Computed values

Calculations on a neutral O vacancy (next to 2 Si) in HfGeSi2O8 (space group Immm) (36-atom cell, from the pure elements) with DFT-PBEsol yield an E_f of 6.10 eV.
Calculations on a neutral Ba-on-Ca antisite defect in cubic Ba₂SrCa (space group F-43m) (32-atom cell, from the pure elements) with DFT-PBEsol yield an E_f of 0.00 eV.
With MACE-MPA-0 (machine-learned potential), we obtain for a neutral In vacancy (site 1 of 2) in TlIn4I5 (space group Immm) (30-atom cell, from the pure elements) an E_f of 0.34 eV.
With DFT-PBEsol, we obtain for a neutral Al-on-In antisite (site 1 of 3) in In3GaAl2As6 (space group Cm) (36-atom cell, from the pure elements) an E_f of -0.52 eV.
With DFT-PBEsol, we obtain for a neutral Si monovacancy (site 5 of 5) in tetragonal Ru₈GeSi₇ (space group P4/mmm) (32-atom cell, from the pure elements) an E_f of 1.78 eV.
With TM, we obtain for the neutral Pt self-interstitial in tetragonal Ba₂IrPt₃Ge₄ (space group P-4m2) (30-atom cell, from the pure elements) (remark: doubtful: it includes the strain energy of another functional's geometry) an E_f of 1.15 eV.
Calculations on a neutral Se vacancy (site 2 of 3) in La3PSe2 (space group C2/m) (36-atom cell, from the pure elements) with PET-OMat-S (machine-learned potential) yield an E_f of 4.49 eV.
With r2SCAN+rVV10, we obtain for a neutral Al vacancy in Sc3CoAl3Sn2 (space group P31m) (27-atom cell, from the pure elements) an E_f of 2.06 eV.
With PET-MAD-S 1.6 (machine-learned potential), we obtain for a neutral Zn monovacancy in cubic Ir₇Zn (space group Fm-3m) (32-atom cell, Zn-rich) an E_f of 1.93 eV.
Calculations on a neutral Sc monovacancy (site 2 of 2) in rhombohedral yttrium scandate (YScO₃) (space group R3) (30-atom cell, from the pure elements) with DFT (r2SCAN) yield an E_f of 13.41 eV.
With DFT (r2SCAN), we obtain for a neutral Mn vacancy (site 2 of 2) in NbMn2 (space group P63/mmc) (36-atom cell, Nb-rich) an E_f of 2.17 eV.
With DFT-PBEsol, we obtain for a neutral Ga-on-Ir antisite defect (site 3 of 3) in tetragonal Ca₂Ir₄ZnGa₃ (space group P-4m2) (30-atom cell, from the pure elements) an E_f of 0.33 eV.
With hybrid DFT (HSE06), we obtain for a neutral Co monovacancy (next to 4 Al and 4 Hf) in trigonal HfCo₃Al₂ (space group P-3m1) (36-atom cell, from the pure elements) (remark: doubtful: it includes the strain energy of another functional's geometry) an E_f of 1.49 eV.
With hybrid DFT (HSE06), we obtain for a neutral Mg-on-Zn antisite defect in trigonal Mg₆ZnAl (space group P3m1) (72-atom cell, from the pure elements) (remark: doubtful: it includes the strain energy of another functional's geometry) an E_f of 0.33 eV.
Calculations on a neutral Sr monovacancy in tetragonal SrMg₂Y (space group P4/mmm) (32-atom cell, from the pure elements) with BEEF-vdW (remark: doubtful: it includes the strain energy of another functional's geometry) yield an E_f of 1.72 eV.
Calculations on a neutral Ga-on-In antisite defect in monoclinic InGaAl₂N₄ (space group C2/m) (32-atom cell, from the pure elements) with DFT (LDA) (remark: doubtful: it includes the strain energy of another functional's geometry) yield an E_f of -0.93 eV.
Calculations on a neutral Al interstitial in TaNi2Al3 (space group P4/mmm) (24-atom cell, from the pure elements) with hybrid DFT (HSE06) (remark: doubtful: it includes the strain energy of another functional's geometry) yield an E_f of 5.39 eV.
With DFT-PBEsol, we obtain for a neutral Cu-on-Ga antisite defect (next to 6 Cu) in trigonal Hf₂NiCu₃Ga₂ (space group P3m1) (32-atom cell, from the pure elements) an E_f of 0.96 eV.
With hybrid DFT (HSE06), we obtain for a neutral Pt vacancy (next to 4 Pt, 4 Ta and 4 Zn) in TaPt4Zn3 (space group P4/mmm) (32-atom cell, from the pure elements) (remark: doubtful: it includes the strain energy of another functional's geometry) an E_f of 2.89 eV.
Calculations on a neutral Al vacancy (site 2 of 3) in Sr2AuAg3Al4 (space group P-4m2) (30-atom cell, from the pure elements) with hybrid DFT (HSE06) (remark: doubtful: it includes the strain energy of another functional's geometry) yield an E_f of 1.06 eV.
Calculations on a neutral Au monovacancy in rhombohedral Zr₂AuAl₃ (space group R-3m) (48-atom cell, from the pure elements) with PET-OMAD-S (machine-learned potential) yield an E_f of 2.80 eV.
Calculations on a neutral Co monovacancy in tetragonal RuCo₂Ni (space group P4/mmm) (32-atom cell, from the pure elements) with DFT (r2SCAN) yield an E_f of 1.90 eV.
With DFT-PBEsol, we obtain for a neutral Ga-on-As antisite defect (site 2 of 4) in triclinic GaAl₂As₂Sb (space group P1) (48-atom cell, from the pure elements) (remark: doubtful) an E_f of 2.13 eV.
With DFT (r2SCAN), we obtain for a neutral Zr-on-Pd antisite defect in tetragonal ZrTi₂PdO (space group I4/mcm) (30-atom cell, from the pure elements) an E_f of 2.41 eV.